Simulation summary

Calculations on the (001) surface of Al2SiO5 [C2/c] with r2SCAN yield a γ$_{surf}$ of 1.56 J m⁻².

With r2SCAN, we obtain for CuZr$_{2}$MoN$_{4}$ [P321] a formation energy of -1.00 eV per atom.

With PET-OMat, harmonic, on a structure that the potential relaxed and DFT didn't, we obtain for Ca$_{2}$RuO$_{5}$ [P2$_{1}$2$_{1}$2$_{1}$] a lowest zone-center optical phonon frequency (MLIP, imaginary shown as negative) of 65 1/cm, a ML-potential frequency of the top Gamma-point phonon excluding the LO shift of 705 1/cm, a MLIP-predicted frequency of the softest cell-doubling mode (negative for an unstable mode) of -18 1/cm, a most negative phonon frequency (MLIP, 0 if no imaginary modes) of -18 1/cm and a MLIP maximum phonon frequency of 707 1/cm.

Calculations on KVO$_{3}$ (potassium metavanadate) [Pbcm] with r2SCAN yield a density of 2.93 g/cm3, an energy relative to competing phases of -19 meV/atom and a cohesive energy E$_{c}$ of 5.35 eV per atom. Experiment gives it a density of 2.9 g/cm³ (orthorhombic, directly measured).

Calculations on VCr$_{2}$AlC$_{2}$ [P6$_{3}$/mmc] with r2SCAN yield a maximum on-site magnetic moment of 1.68 Bohr magnetons, a spontaneous magnetization of 0.62 T, an abs((N_↑ − N_↓)/(N_↑ + N_↓)) at E$_{F}$ of 43 % and a ferromagnetic stabilization energy relative to the lowest competing magnetic order of 7 meV per magnetic atom.

Calculations on MgMnB4 [Pbam] (double counting: fixed, bands: r2scan, kelvin: 600) with r2SCAN+DMFT at 600 K with a fixed double counting, paramagnetic yield a DMFT bandgap E$_{g}$ in the PM phase of 0.0 eV, a long-time local moment from DMFT of 0.76 Bohr magnetons and a maximum DMFT instantaneous local moment √⟨m_z²⟩ of 1.97 Bohr magnetons.

Calculations on Be$_{2}$MnO$_{3}$ [Pna2$_{1}$] (double counting: following, bands: pbesol, kelvin: 600) with PBEsol+DMFT at 600 K yield a smaller of the magnetic-ion shares of the valence and conduction band edge states in DMFT, taken as 0 when no gap exists or a wide band sets it of 0.00 %.

With r2SCAN+U, we obtain for ZnNiZrO$_{5}$ [P2/c] a net spin moment of 0.00 μ_B/atom.

With r2SCAN, we obtain for chalcopyrite BeGeN$_{2}$ a shear modulus G of 155 GPa and an E of 373 GPa.

Calculations on Co5Pd8S14 [C222] with r2SCAN yield a theoretical VBM–CBM gap of 0.00 eV.

Calculations on SnIr$_{2}$O$_{7}$ [P2$_{1}$/c] with HSE06+D3 yield a net spin moment of 0.00 μ_B/atom.

With r2SCAN, we obtain for Co$_{2}$SiB [P2$_{1}$] a density of 6.97 g/cm3, an energy relative to competing phases of 189 meV/atom, a cohesive energy E$_{c}$ of 5.27 eV per atom and a DOS at E$_{F}$ of 0.15 per eV per atom.

Calculations on MnCoB$_{3}$ [Cmcm] with r2SCAN+DMFT at 600 K with a fixed double counting, paramagnetic yield a DMFT bandgap E$_{g}$ in the PM phase of 0.0 eV, a maximum DMFT instantaneous local moment √⟨m_z²⟩ of 2.26 Bohr magnetons and a long-time local moment from DMFT of 1.41 Bohr magnetons.

With r2SCAN, we obtain for Ca3N2 [C2/m] an ε$_{∞}$ (r2SCAN) of 6.24.

With diffusion Monte Carlo on cohesion (with LDA's fixed nodes), we obtain for Y$_{2}$ScZrO$_{5}$N [P31m] an E$_{coh}$ (DMC) of 7.27 eV per atom.

With r2SCAN, we obtain for ZnIn$_{2}$As$_{2}$Te [Imm2] a theoretical smallest direct gap of 0.54 eV.

Calculations on Li$_{2}$NiSc$_{2}$S$_{5}$ [R-3m] with r2SCAN yield an average volume per atom of 17.2 Å³ per atom.

Calculations on HfPtIn [F-43m] with r2SCAN (remark: the magnetic order is undecided) yield a maximum on-site magnetic moment of 0.14 Bohr magnetons, a spontaneous magnetization of 0.08 T and an abs((N_↑ − N_↓)/(N_↑ + N_↓)) at E$_{F}$ of 26 %.

Calculations on Cu$_{3}$InO$_{6}$ [Cm] with r2SCAN yield an average volume per atom of 11.7 Å³ per atom.

With r2SCAN, we obtain for Hf$_{2}$TiN$_{4}$ [P2$_{1}$/c] a density of 9.85 g/cm3, an energy relative to competing phases of 41 meV/atom, a cohesive energy E$_{c}$ of 7.00 eV per atom and a DOS at E$_{F}$ of 0.03 per eV per atom.

Calculations on LaYH$_{4}$ [R-3m] with r2SCAN yield a net spin moment of 0.00 μ_B/atom.

With r2SCAN, we obtain for TiTa$_{4}$B$_{6}$ [Cmmm] a shear modulus G of 235 GPa and an E of 556 GPa.

With r2SCAN, we obtain for a (010)-oriented surface of Nb$_{4}$WMo$_{2}$Bi [Pmmm] a γ$_{surf}$ of 1.90 J m⁻².

Calculations on a (102)-oriented surface of Fe$_{2}$NiPt [P4/mmm] with r2SCAN yield a work function φ of 4.72 eV.

Calculations on ZrTi$_{2}$Co [P4/mmm] with r2SCAN (remark: the magnetic order is undecided) yield a net spin moment of 0.24 μ_B/atom.

With r2SCAN+U, we obtain for Mg$_{2}$MnVO$_{4}$ [I-4m2] a shear modulus G of 107 GPa and an E of 264 GPa.

With PET-MAD, harmonic, on a structure that the potential relaxed and DFT didn't, we obtain for Au2SbI [C2/m] a lowest zone-center optical phonon frequency (MLIP, imaginary shown as negative) of 2 1/cm, a ML-potential frequency of the top Gamma-point phonon excluding the LO shift of 175 1/cm, a MLIP-predicted frequency of the softest cell-doubling mode (negative for an unstable mode) of 1 1/cm, a most negative phonon frequency (MLIP, 0 if no imaginary modes) of 0 1/cm, a MLIP maximum phonon frequency of 180 1/cm and a mean phonon frequency ⟨ω⟩ (MLIP) of 80 1/cm.

Calculations on CaPbO$_{3}$ (calcium metaplumbate) [Pnma] with r2SCAN yield an average volume per atom of 13.7 Å³ per atom.

Calculations on Ca$_{3}$Fe$_{2}$C$_{2}$H [I-4m2] with r2SCAN yield a theoretical VBM–CBM gap of 0.36 eV.

Calculations on the (001) surface of NO2 [P-1] with r2SCAN+rVV10 (remark: perhaps lowered by a distortion) yield a γ$_{surf}$ of 0.11 J m⁻².

Calculations on ScTi$_{2}$N [Cmmm] with r2SCAN yield a density of 4.25 g/cm3, an energy relative to competing phases of 77 meV/atom, a cohesive energy E$_{c}$ of 5.57 eV per atom and a DOS at E$_{F}$ of 0.88 per eV per atom.

With r2SCAN, we obtain for NiZrN$_{2}$ [I4$_{1}$/amd] a net spin moment of 0.00 μ_B/atom.